Calculated properties

Pb18MnTiO22 (I4), (101) surface by r²SCAN+rVV10 -> surface energy per unit area 0.58 J m⁻²
(10-14)-oriented Nb3N2 surface (R-3c, No. 167) by r²SCAN -> surface energy per unit area 2.56 J m⁻²
Sc4Hf3O12 (P-1), (10-4) surface by r²SCAN -> surface energy per unit area 1.19 J m⁻²
YMgCu10 (R3m), (10-17) surface by r²SCAN -> surface energy per unit area 1.49 J m⁻²